Calculations on YRhZn4 (space group F-43m) with SOGGA yield a G_VRH of 70.96 GPa, a polycrystalline Young's modulus (Hill) of 179.7 GPa, a stiffness matrix element C11 of 226.4 GPa, a stiffness matrix element C12 of 78.78 GPa, a stiffness matrix element C44 of 69.12 GPa and a Voigt-Reuss-Hill Poisson ratio ν_VRH of 0.266.